Computed values

r2SCAN+rVV10 predicts that a surface O atom (bonded to Mo of the adsorbate; 3.4 Å above the adsorbate-free surface's top heavy atom) beside reacted MoF6 (split into F5MoO (with O from the slab, on In) and F (on In)) on In$_2$O$_3$(111) (bixbyite, clean surface) (coverage 0.56 per nm²) (remark: other products may be lower) has a substrate–adsorbate bond distance d(O–Mo) of 1.66 Å.
r2SCAN+rVV10 predicts that an O atom (in Cl2MoO2; bonded to Mo, and to Ge of the surface) of reacted MoO2Cl2 (inserted into a surface Ge-Ge bond) on Ge(100)-(2×1), with one H on each dimer atom (coverage 0.78 per nm²) (remark: other products may be lower) has an interatomic distance between bonded O and Mo atoms of 1.81 Å, a r(O_ads–Ge_surf) of 1.84 Å and a height h above the top non-H atom of the adsorbate-free slab of 1.2 Å.